Computed values

Holes in the valence band of AlK₃O₃ in C2/m, No. 12 was studied in HSE06 + spin-orbit coupling (remark: The holes are so heavy that they may hop rather than move in bands, which the calculation assumes), where its Seebeck coefficient at 300 K (doping 1e+18 per cm³) equals 783 μV/K, its Seebeck coefficient at 300 K (doping 1e+19 per cm³) equals 584 μV/K, its Seebeck coefficient at 300 K (doping 1e+20 per cm³) equals 387 μV/K and its Seebeck coefficient at 300 K (doping 1e+21 per cm³) equals 194 μV/K.
Holes in the valence band of AlKO₁₂P₄ in C2/m, No. 12 was studied in r2SCAN + spin-orbit coupling (remark: The holes are so heavy that they may hop rather than move in bands, which the calculation assumes), where its Seebeck coefficient at 300 K (doping 1e+18 per cm³) equals 695 μV/K, its Seebeck coefficient at 300 K (doping 1e+19 per cm³) equals 496 μV/K, its Seebeck coefficient at 300 K (doping 1e+20 per cm³) equals 298 μV/K and its Seebeck coefficient at 300 K (doping 1e+21 per cm³) equals 103 μV/K.
N-type carriers in ordered In₀.₂₅Ga₀.₇₅N in P4̄3m, No. 215 was studied in r2SCAN + spin-orbit coupling, where its Seebeck coefficient at 300 K (doping 1e+18 per cm³) equals -239 μV/K, its Seebeck coefficient at 300 K (doping 1e+19 per cm³) equals -86 μV/K and its Seebeck coefficient at 300 K (doping 1e+20 per cm³) equals -24 μV/K.
N-type carriers in Bi₆CaO₂₀P₄ in P1̄, No. 2 was studied in HSE06 + spin-orbit coupling, where its Seebeck coefficient at 300 K (doping 1e+18 per cm³) equals -658 μV/K, its Seebeck coefficient at 300 K (doping 1e+19 per cm³) equals -460 μV/K, its Seebeck coefficient at 300 K (doping 1e+20 per cm³) equals -264 μV/K and its Seebeck coefficient at 300 K (doping 1e+21 per cm³) equals -84 μV/K.
Within r2SCAN + spin-orbit coupling, n-type carriers in Ag₂S₄SbY in P2/m, No. 10 (remark: The undoped crystal's own electrons and holes change the coefficient by 10 μV/K or more up to 10¹⁸ per cm³ at 600 K and up to 10¹⁹ at 900 K, and the second set's often at heavier doping and lower temperature too. Those values hang on the gap, and on giving electrons and holes the same relaxation time. r2SCAN usually makes a gap too narrow. HSE06 gives these bands a gap of 0.79 eV) is found to have a Seebeck coefficient at 300 K (doping 1e+18 per cm³) of -403 μV/K, a Seebeck coefficient at 300 K (doping 1e+19 per cm³) of -217 μV/K, a Seebeck coefficient at 300 K (doping 1e+20 per cm³) of -85 μV/K and a Seebeck coefficient at 300 K (doping 1e+21 per cm³) of -39 μV/K.
Holes in the valence band of NaCl-type NPr was studied in HSE, where its Seebeck coefficient at 300 K (doping 1e+18 per cm³) equals 541 μV/K, its Seebeck coefficient at 300 K (doping 1e+19 per cm³) equals 347 μV/K, its Seebeck coefficient at 300 K (doping 1e+20 per cm³) equals 180 μV/K and its Seebeck coefficient at 300 K (doping 1e+21 per cm³) equals 74 μV/K.
Electrons in Ca2CdAs2 in Cmc21 was studied in r2SCAN + spin-orbit coupling, where its Seebeck coefficient at 300 K (doping 1e+18 per cm³) equals -314 μV/K, its Seebeck coefficient at 300 K (doping 1e+19 per cm³) equals -173 μV/K, its Seebeck coefficient at 300 K (doping 1e+20 per cm³) equals -99 μV/K and its Seebeck coefficient at 300 K (doping 1e+21 per cm³) equals -38 μV/K.
Within HSE06 + spin-orbit coupling, electrons in La2N2S in C2/c is found to have a Seebeck coefficient at 300 K (doping 1e+18 per cm³) of -504 μV/K, a Seebeck coefficient at 300 K (doping 1e+19 per cm³) of -319 μV/K, a Seebeck coefficient at 300 K (doping 1e+20 per cm³) of -186 μV/K and a Seebeck coefficient at 300 K (doping 1e+21 per cm³) of -80 μV/K.
Holes in the valence band of AlBiHf₂Pd₂ in I4̄2d, No. 122 was studied in HSE06 + spin-orbit coupling, where its Seebeck coefficient at 300 K (doping 1e+18 per cm³) equals 603 μV/K, its Seebeck coefficient at 300 K (doping 1e+19 per cm³) equals 406 μV/K, its Seebeck coefficient at 300 K (doping 1e+20 per cm³) equals 216 μV/K and its Seebeck coefficient at 300 K (doping 1e+21 per cm³) equals 64 μV/K.
Within r2SCAN + spin-orbit coupling, holes in the valence band of KO₈W₂Y in C2/c, No. 15 (remark: The holes are so heavy that they may hop rather than move in bands, which the calculation assumes) is found to have a Seebeck coefficient at 300 K (doping 1e+18 per cm³) of 748 μV/K, a Seebeck coefficient at 300 K (doping 1e+19 per cm³) of 550 μV/K, a Seebeck coefficient at 300 K (doping 1e+20 per cm³) of 351 μV/K and a Seebeck coefficient at 300 K (doping 1e+21 per cm³) of 154 μV/K.
N-type carriers in CuHfS₄Y in Imma, No. 74 was studied in HSE06 + spin-orbit coupling, where its Seebeck coefficient at 300 K (doping 1e+18 per cm³) equals -344 μV/K, its Seebeck coefficient at 300 K (doping 1e+19 per cm³) equals -163 μV/K and its Seebeck coefficient at 300 K (doping 1e+20 per cm³) equals -50 μV/K.
Holes in the valence band of GeInO₃ in P3̄1m, No. 162 was studied in HSE06 + spin-orbit coupling, where its Seebeck coefficient at 300 K (doping 1e+18 per cm³) equals 560 μV/K, its Seebeck coefficient at 300 K (doping 1e+19 per cm³) equals 364 μV/K, its Seebeck coefficient at 300 K (doping 1e+20 per cm³) equals 180 μV/K and its Seebeck coefficient at 300 K (doping 1e+21 per cm³) equals 68 μV/K.